crystal  symmetry  method  width of the energy range where the principal components of Re ε differ in sign [eV]  average interband ε₂ between 800 and 2500 nm
ZnGa6Al2  P-6m2  r2SCAN meta-GGA  0.00  100